B2GP-PLYP-D3(BJ)//ωB97X-D3(BJ) gives the gas-phase DEA pathway from B(NCO)₃ to the fragment anion NCO⁻ and its neutral counterpart B(NCO)₂ (remark: not checked against measurements) a 0 K thermochemical threshold energy of 2.12 eV. ωB97M-V//ωB97X-D3(BJ) gives the gas-phase dissociative ionization e⁻ + SH(NEt2) → S(NEt2)⁺ + H + 2 e⁻ (remark: not checked against measurements) a 0 K thermochemical threshold energy of 10.33 eV.